{"compound": "Zn4Sn2SiGeN8", "space_group": "P1", "method": "PET-OMAD-S+D3(BJ) (machine-learned potential)", "shear modulus (Hill average) [GPa]": 79.65, "Young's modulus (Hill average) [GPa]": 206.6, "highest zone-centre vibration of the computed cell [cm⁻¹]": 817.0, "energy of mixing from Zn2SnGeN4 and Zn2SnSiN4 in the Pc structure [meV/atom]": 1.996, "Poisson's ratio (Hill average)": 0.297, "longitudinal speed of sound in a polycrystal [km/s]": 6.636}
{"compound": "Zn8La4C4As3P", "space_group": "I4mm", "method": "MACE-MPA-0 (machine-learned potential)", "shear modulus (Hill average) [GPa]": 31.07, "Young's modulus (Hill average) [GPa]": 82.91, "highest zone-centre vibration of the computed cell [cm⁻¹]": 415.6, "energy of mixing from Zn2LaCP and Zn2LaCAs in the P4mm structure [meV/atom]": -0.786}
{"compound": "In2AlPSb2", "space_group": "Cm", "method": "PET-OMAD-S (machine-learned potential)", "shear modulus (Hill average) [GPa]": 23.56, "Young's modulus (Hill average) [GPa]": 61.20, "Poisson's ratio (Hill average)": 0.299, "Vickers hardness (empirical estimate) [GPa]": 3.558, "longitudinal speed of sound in a polycrystal [km/s]": 4.044, "transverse speed of sound in a polycrystal [km/s]": 2.167}
{"compound": "CdZnO2", "space_group": "P-4m2", "method": "MACE-MPA-0 (machine-learned potential)", "shear modulus (Hill average) [GPa]": 26.70, "Young's modulus (Hill average) [GPa]": 74.04, "elastic constant C11 [GPa]": 163.1, "elastic constant C12 [GPa]": 63.43, "elastic constant C13 [GPa]": 99.61, "elastic constant C33 [GPa]": 128.0}
{"compound": "W2MoSi6", "space_group": "Fmmm", "method": "PET-OMat-S (machine-learned potential)", "shear modulus (Hill average) [GPa]": 157.9, "Young's modulus (Hill average) [GPa]": 379.0}
{"compound": "GaAlAsSb", "space_group": "Pm", "method": "DFT-PBE", "shear modulus (Hill average) [GPa]": 32.37, "Young's modulus (Hill average) [GPa]": 81.14, "Poisson's ratio (Hill average)": 0.253, "Vickers hardness (empirical estimate) [GPa]": 4.887}
{"compound": "Ti2Mo2CN", "space_group": "Imm2", "method": "SevenNet-0 (machine-learned potential)", "shear modulus (Hill average) [GPa]": 97.35, "Young's modulus (Hill average) [GPa]": 252.5, "Poisson's ratio (Hill average)": 0.297, "longitudinal speed of sound in a polycrystal [km/s]": 7.014, "transverse speed of sound in a polycrystal [km/s]": 3.771, "elastic Debye temperature [K]": 537.5}
{"compound": "YInSc3AlN6", "space_group": "Cm", "method": "PET-OMat-S (machine-learned potential)", "shear modulus (Hill average) [GPa]": 105.1, "Young's modulus (Hill average) [GPa]": 259.8, "highest zone-centre vibration of the computed cell [cm⁻¹]": 621.6, "energy of mixing from Y2Sc3AlN6 and In2Sc3AlN6 in the Cm structure [meV/atom]": -9.600, "Poisson's ratio (Hill average)": 0.236, "longitudinal speed of sound in a polycrystal [km/s]": 7.641}
{"compound": "In4GaBP3As3", "space_group": "Cm", "method": "PET-MAD-S 1.6 (machine-learned potential)", "shear modulus (Hill average) [GPa]": 36.82, "Young's modulus (Hill average) [GPa]": 93.75, "highest zone-centre vibration of the computed cell [cm⁻¹]": 636.2, "energy of mixing from In4Ga2P3As3 and In4B2P3As3 in the Cm structure [meV/atom]": 5.347, "Poisson's ratio (Hill average)": 0.273, "Vickers hardness (empirical estimate) [GPa]": 5.560}
{"compound": "Cs2LiGaH4F2", "space_group": "C2/m", "method": "DFT-PBEsol", "shear modulus (Hill average) [GPa]": 13.05, "Young's modulus (Hill average) [GPa]": 32.82, "highest zone-centre vibration of the computed cell [cm⁻¹]": 1492, "energy of mixing from Cs2LiGaF6 and Cs2LiGaH6 in the P-3m1 structure [meV/atom]": -7.442, "Poisson's ratio (Hill average)": 0.258, "longitudinal speed of sound in a polycrystal [km/s]": 3.149}
{"compound": "Pt2Ni2Cd3Sn3", "space_group": "Pm", "method": "MACE-MPA-0 (machine-learned potential)", "shear modulus (Hill average) [GPa]": 28.41, "Young's modulus (Hill average) [GPa]": 76.73, "Poisson's ratio (Hill average)": 0.350, "longitudinal speed of sound in a polycrystal [km/s]": 3.475, "transverse speed of sound in a polycrystal [km/s]": 1.669, "elastic Debye temperature [K]": 207.4}
{"compound": "zinc-blende mercuric sulfide", "method": "DFT-PBEsol", "remark": "doubtful", "shear modulus (Hill average) [GPa]": 13.78, "Young's modulus (Hill average) [GPa]": 38.41, "elastic constant C11 [GPa]": 68.61, "elastic constant C12 [GPa]": 56.06, "elastic constant C44 [GPa]": 23.16, "Poisson's ratio (Hill average)": 0.394, "experiment": "C11 81.3 GPa (β, 300 K), C12 62.2 GPa (β, 300 K), C44 26.4 GPa (cubic)"}
{"compound": "In2Ga3AlAsP5", "space_group": "Cm", "method": "GFN1-xTB (tight binding)", "shear modulus (Hill average) [GPa]": 33.21, "Young's modulus (Hill average) [GPa]": 86.02, "highest zone-centre vibration of the computed cell [cm⁻¹]": 410.0, "Poisson's ratio (Hill average)": 0.295, "Vickers hardness (empirical estimate) [GPa]": 5.014, "longitudinal speed of sound in a polycrystal [km/s]": 5.258}
{"compound": "Mg2CdZnO4", "space_group": "R-3m", "method": "SevenNet-0 (machine-learned potential)", "shear modulus (Hill average) [GPa]": 58.26, "Young's modulus (Hill average) [GPa]": 155.2, "elastic constant C11 [GPa]": 245.1, "elastic constant C12 [GPa]": 114.8, "elastic constant C13 [GPa]": 100.0, "elastic constant C33 [GPa]": 263.2}
{"compound": "RbK3Hg2O4", "space_group": "Amm2", "method": "MACE-MPA-0 (machine-learned potential)", "shear modulus (Hill average) [GPa]": 15.00, "Young's modulus (Hill average) [GPa]": 38.65, "highest zone-centre vibration of the computed cell [cm⁻¹]": 620.3, "energy of mixing from K2HgO2 and Rb2HgO2 in the I4/mmm structure [meV/atom]": 5.558, "Poisson's ratio (Hill average)": 0.288, "longitudinal speed of sound in a polycrystal [km/s]": 3.272}
{"compound": "Fe2NiPt5", "space_group": "I4/mmm", "method": "EAM (force field)", "shear modulus (Hill average) [GPa]": 68.05, "Young's modulus (Hill average) [GPa]": 186.6, "highest zone-centre vibration of the computed cell [cm⁻¹]": 220.7, "energy of mixing from FeNi3 and FePt3 in the Pm-3m structure [meV/atom]": -38.14, "Poisson's ratio (Hill average)": 0.371, "longitudinal speed of sound in a polycrystal [km/s]": 4.319}
{"compound": "Ta5NbHgSn", "space_group": "Pmm2", "method": "SevenNet-l3i5 (machine-learned potential)", "shear modulus (Hill average) [GPa]": 36.96, "Young's modulus (Hill average) [GPa]": 103.8, "highest zone-centre vibration of the computed cell [cm⁻¹]": 190.2, "energy of mixing from Nb6HgSn and Ta6HgSn in the Pm-3 structure [meV/atom]": -3.077, "Poisson's ratio (Hill average)": 0.405, "longitudinal speed of sound in a polycrystal [km/s]": 3.997}
{"compound": "Cu2HgZn", "space_group": "Pmmm", "method": "PET-MAD-S 1.6 (machine-learned potential)", "shear modulus (Hill average) [GPa]": 29.75, "Young's modulus (Hill average) [GPa]": 81.58, "Poisson's ratio (Hill average)": 0.371, "longitudinal speed of sound in a polycrystal [km/s]": 3.564, "transverse speed of sound in a polycrystal [km/s]": 1.614, "elastic Debye temperature [K]": 223.3}
{"compound": "KNaTaNbO6", "space_group": "Pmmm", "method": "MACE-MPA-0 (machine-learned potential)", "shear modulus (Hill average) [GPa]": 101.4, "Young's modulus (Hill average) [GPa]": 254.8, "highest zone-centre vibration of the computed cell [cm⁻¹]": 864.0, "Poisson's ratio (Hill average)": 0.256, "longitudinal speed of sound in a polycrystal [km/s]": 7.484, "transverse speed of sound in a polycrystal [km/s]": 4.284}
{"compound": "MgGeN2 (magnesium germanium nitride)", "space_group": "R3m", "method": "PET-MAD-S 1.6 (machine-learned potential)", "shear modulus (Hill average) [GPa]": 82.21, "Young's modulus (Hill average) [GPa]": 205.4, "elastic constant C11 [GPa]": 273.8, "elastic constant C12 [GPa]": 85.18, "elastic constant C13 [GPa]": 47.22, "elastic constant C33 [GPa]": 323.9}
{"compound": "CuAu-ordered Ga2PAs", "method": "DFT-PBE", "shear modulus (Hill average) [GPa]": 45.74, "Young's modulus (Hill average) [GPa]": 112.2, "elastic constant C11 [GPa]": 137.3, "elastic constant C12 [GPa]": 21.61, "elastic constant C13 [GPa]": 46.73, "elastic constant C33 [GPa]": 112.1}
{"compound": "NbW2CN2", "space_group": "P-6m2", "method": "PET-MAD-S 1.6 (machine-learned potential)", "shear modulus (Hill average) [GPa]": 168.6, "Young's modulus (Hill average) [GPa]": 421.9, "elastic constant C11 [GPa]": 469.2, "elastic constant C12 [GPa]": 177.2, "elastic constant C13 [GPa]": 164.5, "elastic constant C33 [GPa]": 610.0}
{"compound": "Co5Cu", "space_group": "Cm", "method": "EAM (force field)", "shear modulus (Hill average) [GPa]": 65.33, "Young's modulus (Hill average) [GPa]": 174.6, "Poisson's ratio (Hill average)": 0.336, "longitudinal speed of sound in a polycrystal [km/s]": 5.472, "transverse speed of sound in a polycrystal [km/s]": 2.721, "elastic Debye temperature [K]": 405.9}
{"compound": "rock-salt yttrium mononitride", "method": "DFT-PBE", "shear modulus (Hill average) [GPa]": 121.1, "Young's modulus (Hill average) [GPa]": 289.9, "elastic constant C11 [GPa]": 314.5, "elastic constant C12 [GPa]": 82.07, "elastic constant C44 [GPa]": 124.4, "Poisson's ratio (Hill average)": 0.197}